Simulation summary

Q: What does r2SCAN give for Ag3Cu2Pt2 in Fmmm?
A: The mean bond length at the Pt site for 8-fold coordination is 2.720 Å.